Task: estimate the rigid-ion Morse (force field) result for ordered Sn₀.₇₅Ge₀.₂₅O₂ in Cmmm (under uniaxial strain of +2% in the [010] direction).
Answer: total energy per atom referenced to zero strain 5.678 meV per atom and stress along the uniaxial loading direction (positive for tension) 7.870 GPa